Formula, Symmetry, Method, Remark, Result
NaTmO2, R-3m, HSE06 hybrid DFT, 4f levels left out, theoretical minimum direct band gap 6.09 eV
monoclinic La3Cu3O7, No. 8, r2SCAN meta-GGA, the magnetic order is undecided, "largest atom-resolved magnetic moment 0.42 μ_B; magnetization 0.11 T; lowest energy among non-FM spin configurations, referenced to FM 0.0 meV per magnetic atom"
rhombohedral Mn2NBr, No. 166, r2SCAN+rVV10, -, formation energy -0.6 eV/atom
rhombohedral Ca3Gd2Nb5N10, No. 166, r2SCAN meta-GGA, the magnetic order is undecided, "largest atom-resolved magnetic moment 6.88 μ_B; magnetization 0.00 T; modulus of the electron spin polarization P(E_F) 0.0 %; lowest energy among non-FM spin configurations, referenced to FM -1 meV per magnetic atom"
triclinic Li5Cr3O8, No. 1, r2SCAN+U, -, "largest atom-resolved magnetic moment 2.32 μ_B; magnetization 0.61 T; lowest energy among non-FM spin configurations, referenced to FM 1.6 meV per magnetic atom"
tetragonal LuHfBi, No. 139, r2SCAN meta-GGA, -, mass per unit volume 12.39 g/cc; decomposition energy ΔE_d (compound minus competing phases) 165 meV atom⁻¹; cohesive energy (E_coh) 4.77 eV/atom; density of states at the Fermi level 0.80 per eV per atom
SrHfBiN, P4/nmm, HSE06 hybrid DFT, -, mean atomic volume 26 A^3/atom
hexagonal VMoB4, No. 191, r2SCAN meta-GGA, -, theoretical E_gap 0.0 eV